Simulation summary

r2SCAN gives a vacant Si site near the interface of SiO2 on 4H-SiC(11-20) (0.7 Å into 4H-SiC from interface 1, site bonded to 3 C + 1 O) (remark: one site in one model; the defect moves or rebonds away from this site; includes a wider rearrangement of the stack; its rebonding leaves an atom further out short of a bond; the same calculation in HSE06 missed its lab check) a thermodynamic charge-state transition energy (+1/-1) measured from the valence band top of 4H-SiC of 2.34 eV and a thermodynamic charge-state transition energy (-1/-3) measured from the valence band top of 4H-SiC of 2.60 eV.